Simulation summary

4H-SiC, P at an interstitial site (P_i), 4H polytype, charge +1, no free-carrier scattering, 1e20 defects/cm³, averaged over directions; HSE06 (partly with r²SCAN force constants) + T-matrix and Boltzmann transport (remark: the same calculation in r2SCAN missed its lab check on dopants that give free carriers; the defect's scattering is probably a little low; from a small supercell, whose images affect the defect strongly); phonon thermal conductivity at 300 K with mean free paths limited to 20 nm by boundary scattering: 22.6 W/m-K; phonon thermal conductivity at 300 K with mean free paths limited to 100 nm by boundary scattering: 43.5 W/m-K; phonon thermal conductivity at 300 K with mean free paths limited to 1000 nm by boundary scattering: 72.5 W/m-K